DFT results

Compound  Symmetry  Case  Method  Near-Fermi-level density of states (DOS, window half-width ≈ 0.4 eV) [states/eV per atom]
Ta3AlC2 MAX phase  -  +0.5% strain applied along the [0001] axis  optB88-vdW  0.192
BaSi2  P63/mmc  at the lattice parameters of SrSi2  r²SCAN-L  0.308